First-principles data

According to r2SCAN, Al5Pd2Ba(100) (#71) (10.4 Å film) has a work function φ of 3.85 eV.
At the r2SCAN level, SnZr4C2Sb(11-20) (#187) (8.4 Å film) shows a work function φ of 3.69 eV.
According to r²SCAN+SOC, Nb2Ta2HfC5(100) (#12) (10.6 Å film) has a work function φ of 3.81 eV.
According to r2SCAN, a (101) surface slab of molybdenum disilicide (about 12 Å thick, with Al for the outermost Si) has a work function φ of 4.44 eV.
At the optB88-vdW level, Pd2ZrMg(110) (#123) (9.1 Å film) shows a work function φ of 4.12 eV.
At the vdW-DF-cx level, AlCuNiZr(110) (#216) (8.6 Å film) shows a work function φ of 4.05 eV.
According to PBEsol, Sn6CuAu2Ni3(11-20) (#162) (7.0 Å film) has a work function φ of 4.23 eV.
According to r2SCAN, Sn2Au3Pd4(100) (#12) (8.4 Å film) has a work function φ of 4.61 eV.
According to PBEsol, a (101) surface slab of RuNb8 (about 9 Å thick ({310} on the underlying cubic axes), with Zr for the outermost Nb) has a work function φ of 3.37 eV.
At the r²SCAN+rVV10+SOC level, CuRh5(110) (#123) (3.8 Å film) shows a work function φ of 5.22 eV.
According to r²SCAN+SOC, Zn2AuCa(001) (#63) (10.2 Å film) has a work function φ of 3.89 eV.
According to LDA, the (010) surface of NbMo4 (Fmmm) (9.0 Å film) has a work function φ of 4.41 eV.
At the HSE06 level, the (10-10) surface of Sr6SiSn2 (P-62m) (7.5 Å film) shows a work function φ of 2.56 eV.
According to HSEsol, the (100) surface of Co3Ni8 (C2/m) (3.8 Å film) (remark: doubtful) has a work function φ of 4.18 eV.
According to MS0, tantalum metal(0001) (#194) (5.0 Å film) has a work function φ of 3.38 eV. In the lab, Ta (Im-3m) shows a work function of 4.12 eV (mean of several measurements).
According to r2SCAN, Au8PdMg2(110) (#12) (7.8 Å film) has a work function φ of 4.37 eV.